First-principles data

Q: What does HSE06 hybrid DFT give for RuPd<sub>2</sub>NiGe<sub>2</sub> in P-4m2?
A: The density of states within about 0.2 eV of the Fermi energy is 0.481 states/eV per atom.

Q: What does DFT-LDA give for CaGeCl<sub>4</sub> in C2/m (remark: doubtful: it includes the strain energy of another functional's geometry)?
A: The formation energy from the elements is -1.77 eV per atom.

Q: What does rev-vdW-DF2 give for Cr<sub>6</sub>Al<sub>2</sub>GaC<sub>3</sub> in C2/m?
A: The density of states within about 0.4 eV of the Fermi energy is 0.895 states/eV per atom, the spin polarization near the Fermi level is -8.21 % and the maximum atom-resolved spin moment is 0.722 μ_B.

Q: What does SOGGA give for Ba2CN2BrI in Cm?
A: The volume per atom is 27.2 Å³/atom.

Task: estimate the r²SCAN0 result for Mg<sub>3</sub>VO<sub>4</sub> in P2/c (-3.6% biaxial strain in (100), no Poisson relaxation).
Answer: calculated band-gap energy 5.29 eV

Q: What does HSE06 hybrid DFT give for LiRuIn<sub>2</sub> in Fm-3m?
A: The density of states within about 0.2 eV of the Fermi energy is 0.405 states/eV per atom and the mean Fermi speed is 8.009 10⁵ m/s.

Q: What does PET-MAD-S 1.6 (machine-learned potential) give for Zn<sub>3</sub>S<sub>2</sub>Se in Imm2?
A: The volume per atom is 20.6 Å³/atom.

Q: What does HSE06 hybrid DFT give for CsCl-type cesium iodide?
A: The calculated band-gap energy is 4.69 eV.
Measurements on CsI (Pm-3m) find a band gap of 6.4 eV (host lattice of activated phosphor).